DFT results

Within r²SCAN+rVV10, the band of the bend of OH bonded to Hf and Sn (mixed with the Sn-O stretch of OH bonded to Hf and Sn; the lower in wavenumber of 2 such; one mode per cell) at the reacting site after the step Sn-O-H* + HfCl4 → Sn-O-HfCl3* + HCl (earlier: SnCl4 binds at O-H and loses Cl as HCl, then H2O replaces the grafted group's Cl with OH, releasing HCl (three times)) on α-cristobalite SiO2(101) slab bearing 4.9 single silanols (≡Si-OH) per square nanometer of surface (1.6 nm² surface cell) (remark: not checked against measurements; the product may have lower forms; less sure, as it couples to atoms that were held) is found to have a surface-normal component of the infrared intensity per cell of 60 km/mol.